First-principles data

PET-OMAD-S (machine-learned potential) gives Bi$_{3}$La$_{4}$Te [P2/c] (remark: doubtful: it relaxed to a cell whose proportions differ from the given one's by over 8%) a polycrystalline shear wave velocity of 1.643 km s⁻¹ and a θ$_{D}$ from elastic constants of 167.2 K.
LDA predicts that Ti$_{2}$ZrSnO$_{8}$ [P422] (remark: doubtful: it includes the strain energy of another functional's geometry) has a formation enthalpy of -3.07 eV per atom.